First-principles data

At the PW91 level, Ag incorporated on the Pd sublattice in PdSeO4 (C2/c, #15) (x_Ag = 25%) shows a total spin moment per cell of 1 Bohr magnetons and a max. atomic spin moment ms of 0.307 Bohr magnetons.